r2SCAN+rVV10 on rescaled r2SCAN geometries run on HfN in Fm3̄m, #225, one F atom captured by the Hf monovacancy, F adjacent to 3 Hf and 4 N (remark: not checked against measurements) finished: binding energy of interstitial F to the vacancy (positive if they attract, without zero-point energy) = 1.56 eV, binding energy of interstitial F to the vacancy (positive if they attract, with zero-point energy from r2SCAN) = 1.59 eV
PBEsol ΔSCF on r2SCAN+rVV10 geometries run on bare AlN(101̄0) surface, C atom (bonded to 2 H and C, and to N of the surface) of intact adsorbed C2H4, adsorbed at an areal density of 1.08/nm² (remark: its lab check passed, but had no case like this) finished: core-level C 1s binding energy (from the vacuum level of the adsorbate-free surface, calibrated to one measured line) = 290.12 eV
ωB97M-V/SMD//B3LYP-D4 run on aqueous cleavage of the Al-O bond of Al(OH)2(H2O)-OSi(OH)3 (a cluster model of a silicate of Al) by water (helped by NH3), hydrolysis in 1 M etchant with 3 extra explicit solvent waters (remark: this method missed its lab check; the metal has fewer neighbors than in many solids, so may react far more easily than its film; the metal may hold too few waters; ωB97M-V's barriers on metals are below measured ones; forms with a further bridge, which can be much lower, were left out) finished: gas-phase electronic part of the Gibbs energy barrier at 25 °C = 95.5 kJ/mol, continuum solvation part of the Gibbs energy barrier at 25 °C = -16.5 kJ/mol, zero-point part of the Gibbs energy barrier at 25 °C = -1.7 kJ/mol, thermal enthalpy part of the Gibbs energy barrier at 25 °C = -4.6 kJ/mol, entropic (-TΔS) part of the Gibbs energy barrier at 25 °C = 9.3 kJ/mol
transition-state theory on rev-vdW-DF2//r2SCAN+rVV10 run on otherwise clean Ge(001)-2×1 with in-plane strain ε∥ = +1.5%, reaction BH2* → BH* + H* (decomposition of an adsorbed fragment; the group's H moves to a surface Ge atom that is three or more bonds from its site, and its B atom bonds to a surface Ge atom that is bonded to its site) at the two atoms of one dimer (Ge-BH2 and Ge-H), 2.64 nm² supercell (remark: r2SCAN+rVV10 missed its lab check on barriers; the surface rearranged as it relaxed) finished: log10 of the rate constant of crossing the barrier in s⁻¹ (300 °C) = -0.3, log10 of the rate constant of crossing the barrier in s⁻¹ (400 °C) = 1.7, log10 of the rate constant of crossing the barrier in s⁻¹ (500 °C) = 3.2
r2SCAN+rVV10//rev-vdW-DF2 run on dissociation of adsorbed SiH₄ into adsorbed SiH₃ and H on Ni/Si-terminated NiSi(111) at a preadsorbed Si coverage of 2.6 nm⁻², supercell area of 1.16 nm² (remark: not checked against measurements) finished: reaction energy (each species adsorbed separately) = -0.91 eV
scalar-relativistic r2SCAN run on an isolated pair of neutral Si and Ru atoms, lowest electronic state found, head-on collision, by centre-of-mass energy (remark: not checked against measurements) finished: distance of closest approach (at 1 eV) = 1.610 Å, distance of closest approach (at 3 eV) = 1.552 Å, distance of closest approach (at 10 eV) = 1.420 Å, distance of closest approach (at 30 eV) = 1.230 Å, distance of closest approach (at 100 eV) = 0.995 Å, distance of closest approach (at 300 eV) = 0.762 Å
r2SCAN+rVV10 run on clean Ru(0001) surface, methoxytrimethylsilane adsorbed, surface cell area 1.01 nm² finished: shortest distance from the molecule's O to the surface's Ru = 2.33 Å, net Bader charge of the adsorbed molecule = -0.02 e
RPBE//rev-vdW-DF2 run on the reaction IrI3* → IrI2* + I* on Al/Ir-terminated IrAl(110) (remark: this method puts whole depositions too far uphill) finished: reaction energy (each species adsorbed separately) = -0.54 eV
B2GP-PLYP-D3(BJ)//ωB97X-D3(BJ) run on gas-phase ion-pair dissociation e⁻ + CrOCl → CrO⁺ + Cl⁻ + e⁻ (remark: not checked against measurements; spin-contaminated) finished: thermochemical threshold energy at 0 K = 9.15 eV
r2SCAN+rVV10 run on a shorted capacitor of tetragonal (P4mm) PbTiO3 (001) between Rh-ended RhAl(001) electrodes, 17 cation planes thick, ending in PbO, CsCl-type RhAl strained to fit the film, abrupt single-domain model, at the interface that the polarization points away from (remark: not checked against measurements; the electrode is strained by up to 7.8%) finished: areal density of contacts from the film's O to the electrode's Rh = 6.6 per nm², shortest length of contacts from the film's O to the electrode's Rh = 1.95 Å, mean length of contacts from the film's O to the electrode's Rh = 1.95 Å, areal density of contacts from the film's Pb to the electrode's Rh = 6.6 per nm², shortest length of contacts from the film's Pb to the electrode's Rh = 2.67 Å, mean length of contacts from the film's Pb to the electrode's Rh = 2.67 Å
r2SCAN-D4//PBE0-D3(BJ) run on gas-phase reaction TaCl2(NH2)3 → TaCl2(NH2)2 + NH2 (remark: not checked against measurements) finished: bond dissociation enthalpy at 298 K = 346.2 kJ/mol
PBEsol + Boltzmann transport with a constant mean free path run on Ba₃Li₄Sb₄ in Immm, #71, r2SCAN-relaxed structure, a < b < c (remark: the same calculation in r2SCAN missed its lab check; without dispersion, so weakly bound layers or chains may lie too far apart; it has a gap, or nearly one, in some functional, so may be no metal; so anisotropic that a polycrystal's value can lie far from the mean) finished: apparent carrier density from the size of the mean Hall coefficient at 295 K = 0.0438 ×10²² cm⁻³, Hall mobility at 295 K per nm of mean free path = 10.6 cm²/(V s)
harmonic transition-state theory on RPBE//rev-vdW-DF2 run on Langmuir–Hinshelwood step HCl* + O* → OH* + Cl* on Al-terminated Al₃Ta(110) (remark: no saddle, as the path falls straight to the products) finished: log10 of the forward rate constant in s⁻¹ (200 °C, per site at unit coverages) = 12.2, log10 of the forward rate constant in s⁻¹ (300 °C, per site at unit coverages) = 12.0, log10 of the forward rate constant in s⁻¹ (400 °C, per site at unit coverages) = 11.9, log10 of the backward rate constant in s⁻¹ (300 °C, per site at unit coverages) = 2.6
DFT-r2SCAN run on a-InZnO (In:Zn = 1:3), Zn atom (neighbours O at 1.91, 1.97, 2.04 and 2.41 Å; H at 1.81 Å; nearest metal Zn at 2.83 Å; 1.81 Å from the defect) at an O vacancy holding two H (charge +1; as two H on metals; the missing O was bonded to 1 In and 3 Zn; nearest metals In at 1.9 Å, Zn at 2.1 Å, Zn at 2.2 Å, Zn at 2.4 Å and In at 3.3 Å) (remark: a learned potential made the glass; the structure isn't a minimum in HSE06; the isotropic part lacks core polarization; this form is never the stable one in HSE06) finished: isotropic ⁶⁷Zn hyperfine coupling = -53.9 MHz, principal ⁶⁷Zn hyperfine value (smallest in size) = -42.8 MHz, principal ⁶⁷Zn hyperfine value (middle in size) = -51.7 MHz, principal ⁶⁷Zn hyperfine value (largest in size) = -67.3 MHz
DFT-r2SCAN run on Al2O3, recoiling O atom, corundum structure, bonded to 4 Al, 190-atom cell at 0 K, kicked about 3° off [-1010], 48° from pointing at a bonded neighbour, on a line that passes 0.1 Å from the O atom 2.5 Å ahead, one trajectory after a recoil of 22.6 eV (remark: not checked against measurements) finished: energy stored in the relaxed damage = 11.20 eV
r2SCAN+rVV10 run on free-standing Hf₀.₅Zr₀.₅O₂ slab (parent phase: tetragonal P42/nmc, orientation: (001), cation layers: 2), hkl in the 3.6 × 3.6 × 5.2 Å cell setting, plane-by-plane Hf/Zr alternation, pristine surfaces, symmetry enforced (remark: not checked against measurements; keeps its phase only while its symmetry is held) finished: effective coordination number in cation layer 1 (counted from the surface, mean of both faces) = 4.5
r2SCAN+rVV10 run on amorphous Si₃N₄ surface with 4.3 NH₂ nm⁻² and 4.3 NH nm⁻², reaction [C2H3O2]* + Hf(MeCp)2Me2 → Me* + [C2H3O2]Hf(MeCp)2Me (Hf(MeCp)2Me2 = dimethylbis(methylcyclopentadienyl)hafnium) at a full inhibitor layer of acetic acid (bound by AcOH + NH2* → C2H3O2* + NH3; 4.3 per nm²), less one molecule per cell,, surface cell area 1.16 nm² (remark: not checked against measurements; crowded by its periodic images; from a constrained structure, not a true saddle; its edge-sharing tetrahedra may be unusually reactive; one patch of a glass that a learned potential made; the slab has a lower form) finished: activation barrier (from the adsorbed state) = 1.75 eV
optB88-vdW//rev-vdW-DF2 run on surface reaction Co(CO)(NO)_ads → Co(CO)_ads + NO_ads over Co(0001) (remark: this method puts whole depositions too far uphill; a ligand is bound by another atom than usual) finished: reaction energy (each species adsorbed separately) = 0.22 eV
optB88-vdW//rev-vdW-DF2 run on reaction Ti(N(CH3)2)2Cl2(g) + 3/2 [AlI3]2(g) + 7/2 H2(g) → TiAl(s) + 2 AlCl(g) + 2 CH3NCH2(g) + 9 HI(g) (remark: this method missed its lab check, putting depositions too far uphill) finished: electronic reaction energy = 16.34 eV, reaction free energy with each gas at 1 bar (200 °C) = 10.66 eV, reaction free energy with each gas at 1 bar (300 °C) = 9.63 eV, reaction free energy with each gas at 1 bar (400 °C) = 8.61 eV
LAK on r2SCAN geometries run on amorphous multicomponent oxide with In, Ga and Zn cations in a mole ratio of 2:1:3, O atom (bonded to 1 In, 1 Ga and 2 Zn; to 1 Ga and 2 Zn without the defect; 2.83 Å from the defect) at an O vacancy (charge +2; the missing O was bonded to 1 In, 1 Ga and 2 Zn; nearest metals Zn at 2.1 Å, Zn at 2.1 Å, In at 2.4 Å, Ga at 2.6 Å and In at 3.0 Å) (remark: such values missed their lab check; a learned potential made the glass) finished: quadrupole coupling C_Q of ¹⁷O = -2.07 MHz
DFT-r2SCAN run on monoclinic HfO₂ in P2₁/c, #14, Ta_Hf defect, net magnetization 0 μB (q = +1), 1 μB (q = 0) finished: mass-weighted displacement ΔQ between the charge states (+1/0) = 1.39 amu^½ Å, largest displacement of an atom between the charge states (+1/0) = 0.10 Å
r2SCAN+rVV10 run on Mo(C₆H₆)₂ adsorbed on amorphous SiO₂ with 2.1 OSiMe3 and 2.1 OH per nm², intact molecule, surface coverage 0.69 nm^-2 (remark: one small patch, and a learned potential made the glass; the surface is metastable, as it has a lower form) finished: deformation energy of the surface = 0.22 eV, deformation energy of the adsorbate = 0.05 eV, interaction energy of the deformed adsorbate and surface = -1.16 eV, nonlocal dispersion term of the adsorption energy = -0.65 eV
r2SCAN+rVV10//rev-vdW-DF2 run on the reaction Si2H6* → SiH3SiH2* + H* on Mo(110) precovered with 10.7 O per nm², 1.12 nm² cell (remark: the same calculation in rev-vdW-DF2 missed its lab check on clean surfaces' barriers; the layer rearranges into a lower form than its reference; the layer rearranges into a higher form than its reference, and a lower one may exist; an adsorbed state may be short-lived; the layer has a lower arrangement that the search missed; the barrier may be too low, as DFT didn't follow the whole path) finished: reverse activation barrier from the separately adsorbed products = 1.83 eV
HSE06 ΔSCF run on amorphous HfO2 on amorphous Al2O3, Hf atom (bonded to 6 O at 1.90 to 2.28 Å; 2.0 Å from the defect's centre; 0.4 Å into the amorphous HfO2 from the interface) at an O vacancy (charge +2; 0.5 Å into the amorphous Al2O3 from the interface) in a stack (remark: atoms' shifts narrowly missed their lab check; one small model of the interface; includes a wider rearrangement of the stack; the frozen core made Hf's shifts 21% too large in test molecules) finished: core-level Hf 4f binding-energy shift (relative to the mean line inside the amorphous HfO2 without the defect) = 0.64 eV